[TPSS] Zr3GeSi [Cmmm]: DOS within ~0.4 eV of EF = 0.723 states/eV per atom
[BEEF-vdW] Au15AgIn4 [P4/mmm], neutral In vacancy (site 2 of 2), 40-atom supercell: DOS within ~0.4 eV of EF = 0.331 states/eV per atom
[WC] Sr6Zn5Al [Cmmm], Ba incorporated on the Sr sublattice (8-fold site), Ba doping level: 16.7%: DOS within ~0.4 eV of EF = 0.686 states/eV per atom
[HSE06] Y3Cu2Ga7 [R-3m], neutral Ga vacancy (6-fold site), 48-atom supercell: DOS within ~0.4 eV of EF = 0.318 states/eV per atom
[rVV10] Hf3ZrSe3Te5 [P3m1], Bi incorporated on the Te sublattice (site 1 of 5), substitution level 1/20: DOS within ~0.4 eV of EF = 0.270 states/eV per atom
[MGGAC] ordered Sr4As0.5P2.5 [I-4]: DOS within ~0.4 eV of EF = 0.866 states/eV per atom
[rVV10] Rh2Ni2AsP [P4mm], Cu incorporated on the Rh sublattice (next to 1 P), substitution level 1/8: DOS within ~0.4 eV of EF = 0.436 states/eV per atom
[PBEsol] ScPtNiSn [F-43m], neutral Ni antisite on the Sn site, 32-atom supercell: DOS within ~0.4 eV of EF = 0.617 states/eV per atom